Simulation summary

| crystal | case | theory | result |
|---|---|---|---|
| gaseous Mg(tBu)Cl | name: (tert-butyl)chloromagnesium | ωB97X-D3(BJ) | distance between the central Mg atom and a coordinating C atom 2.096 Å; r(Mg-Cl) 2.193 Å; C–Mg–Cl interatomic angle 179 ° |
| gaseous MgCpH | - | PBE0-D3(BJ) | d(Mg-C), centre to ligand 2.318 Å; d(Mg-H), centre to ligand 1.696 Å; intrinsic atomic orbital charge on the central Mg 1.46 e; Bader charge of the central Mg atom 1.60 e |
| gaseous MgPhCl | - | PBE0-D3(BJ) | d(Mg-C), centre to ligand 2.062 Å; d(Mg-Cl), centre to ligand 2.188 Å; intrinsic atomic orbital charge on the central Mg 1.49 e; Bader charge of the central Mg atom 1.63 e |
| gaseous MgMe(OH)⁺ | doublet, cation of: hydroxo(methyl)magnesium | ωB97X-D3(BJ) | r(Mg-C) 2.340 Å; r(Mg-O) 1.714 Å; C–Mg–O interatomic angle 177 ° |
| gaseous MgMe⁺ | singlet, cation of: methylmagnesium | ωB97X-D3(BJ) | r(Mg-C) 2.049 Å |
| gaseous MgCpF | - | PBE0-D3(BJ) | d(Mg-C), centre to ligand 2.294 Å; d(Mg-F), centre to ligand 1.758 Å; intrinsic atomic orbital charge on the central Mg 1.79 e; Bader charge of the central Mg atom 1.73 e |
| gaseous Mg(nPr)2 | - | PBE0-D3(BJ) | d(Mg-C), centre to ligand 2.107 Å; intrinsic atomic orbital charge on the central Mg 1.34 e; Bader charge of the central Mg atom 1.53 e |